Computed values

With DFT-r2SCAN, we obtain for ScUO4 (I4/mcm) a computed band gap of 0.92 eV.
Calculations on MgBeSi<sub>2</sub>N<sub>4</sub> (Pc) with DFT-r2SCAN (remark: without LO-TO splitting) yield a highest zone-center phonon of 968 cm-1.